[AM05+U] post-perovskite NaZnF3 in Cmcm, neutral F vacancy (site 2 of 2), 30-atom cell: total spin magnetic moment of the cell = 1 μ_B, max. atomic spin moment ms = 0.143 μ_B
[PBEsol+U] tetragonal K3CrO8 in No. 121, neutral Li interstitial, simulation box of 24 atoms: total spin magnetic moment of the cell = 2.999 μ_B, max. atomic spin moment ms = 2.218 μ_B
[DFT-r2SCAN] Ca2MnO3 in P-3m1, In substituting for Mn, 1 in 4 (remark: doubtful: the moment doesn't fit the electron count, so bands are partly filled on this k-mesh): total spin magnetic moment of the cell = 15 μ_B, max. atomic spin moment ms = 4.521 μ_B
[DFT-r2SCAN] monoclinic ScAl2B3N6 in No. 8, Zn substitutional on Al (site 2 of 2), 1 out of 6: total spin magnetic moment of the cell = 1 μ_B, max. atomic spin moment ms = 0.167 μ_B
[AK13] monoclinic Pb5Cd2Se2Te5 in No. 8, Sb substitutional on Te (site 4 of 5), 1 out of 15 (remark: doubtful: the moment doesn't fit the electron count, so bands are partly filled on this k-mesh): total spin magnetic moment of the cell = 0.559 μ_B, max. atomic spin moment ms = 0.094 μ_B
[r2SCAN+D3(BJ)-ATM] tetragonal Cs2MoCl4Br2 in No. 139, Rb substitutional on Cs, 1 out of 8: total spin magnetic moment of the cell = 8 μ_B, max. atomic spin moment ms = 1.498 μ_B
[DFT-r2SCAN] trigonal CdHg3Zn4S8 in No. 156, neutral vacancy on the Hg sublattice (site 1 of 3), simulation box of 48 atoms (remark: doubtful): total spin magnetic moment of the cell = 0.206 μ_B, max. atomic spin moment ms = 0.034 μ_B
[r2SCAN0] trigonal MgHgZnS3 in No. 156, Ag substitutional on Hg (site 2 of 2), 1 out of 6 (remark: doubtful): total spin magnetic moment of the cell = 0.000 μ_B, max. atomic spin moment ms = 0.000 μ_B
[DFT (LDA)] YZnPS, neutral P-on-S antisite in a sheet, 32-atom cell (remark: doubtful: the moment doesn't fit the electron count, so bands are partly filled on this k-mesh): total spin magnetic moment of the cell = 0.777 μ_B, max. atomic spin moment ms = 0.173 μ_B
[revTPSS] trigonal CoSb2O6 in No. 162, neutral vacancy on the Sb sublattice, simulation box of 27 atoms (remark: not the ground state): total spin magnetic moment of the cell = 10 μ_B, max. atomic spin moment ms = 2.343 μ_B
[DFT-r2SCAN] orthorhombic LaMnO3, neutral vacancy on the La sublattice, simulation box of 40 atoms: total spin magnetic moment of the cell = 29 μ_B, max. atomic spin moment ms = 3.286 μ_B
[r2SCAN+D3(BJ)-ATM] monoclinic AlNbO4 in C2/m, P substituting for O (site 1 of 4), 1 in 32: total spin magnetic moment of the cell = 1 μ_B, max. atomic spin moment ms = 0.423 μ_B